ordered Hg0.5Zn0.5As2 (Pc, no. 7) / HSE / calculated band gap 1.3 eV
In2Sn2O5 (P2_1/m, no. 11) / r2SCAN+rVV10 / calculated density 6.37 g/cm3 / signed distance to the hull of all other phases (positive above) 130 meV per atom / cohesion energy 4.52 eV per atom
V3Se4 (P63/m), (30-31) surface / r²SCAN / surface energy 0.6 J/m^2
Gd4NiCr2TiO12 (P-1, no. 2) / GGA-PBEsol / highest magnetic moment on any atom 6.75 μB / saturation magnetization 1.27 T / min(E_non-FM) − EFM -47 meV per magnetic atom
MnFeCo2Al4 (Imm2, no. 44) / r²SCAN / calculated density 5.66 g/cm3 / signed distance to the hull of all other phases (positive above) 47 meV per atom / cohesion energy 4.33 eV per atom / density of states at the Fermi energy 0.30 per eV per atom
La4O5 (P-3m1, no. 164) / r2SCAN+rVV10 / average volume per atom 18 A^3/atom
Ni2ZrO5 (P2_1/c, no. 14) / r2SCAN+U (remark: the magnetic order is undecided) / highest magnetic moment on any atom 1.66 μB / saturation magnetization 0.00 T / magnitude of the spin polarisation P at the Fermi energy 0.00 % / min(E_non-FM) − EFM -8 meV per magnetic atom
Sr3NiO5 (P4/mmm) / r2SCAN+U / formation energy -2.3 eV per atom
Ca3Lu2CrFe4C10 (Amm2, no. 38) / r²SCAN / formation energy -0.1 eV per atom
Cu4MgCo5O10 (Pm, no. 6) / r2SCAN+U / calculated density 6.05 g/cm3 / signed distance to the hull of all other phases (positive above) 50 meV per atom
RhAu3Sb2 (P2_1/c, no. 14) / r2SCAN+rVV10 / formation energy -0.1 eV per atom
BaMgS2(102) (Pnma, no. 62) / r2SCAN+rVV10 / VBM depth below vacuum 4.2 eV
FeNb5O14 (P-1) / r²SCAN / formation energy -2.7 eV per atom
HfMnNiZn2Ge4 (P3m1, no. 156) / r²SCAN / magnetization M 0.0 μ_B/atom
clinopyroxene ZnSiO3 (C2/c) / r²SCAN / modulus of elasticity in shear 52 GPa / Young's modulus of elasticity 130 GPa
Cr2IrSe5 (Pnma, no. 62) / r2SCAN+rVV10 (remark: the magnetic order is undecided) / highest magnetic moment on any atom 2.97 μB / saturation magnetization 0.00 T / magnitude of the spin polarisation P at the Fermi energy 0.00 % / min(E_non-FM) − EFM -2 meV per magnetic atom